Compound & Symmetry & Method & Result \\
\hline
Ti2SiN & #194 & phonons alone in r2SCAN, at 300 K & electronic mean free path ℓ at T = 300 K from r²SCAN, with any spin–orbit coupling correction included 10.4 nm; electron-phonon resistivity ρe-ph at T = 300 K 13.00 micro-ohm cm \\
NaLi2Bi & #225 & r2SCAN+rVV10 & net magnetization 0.00 μB per atom \\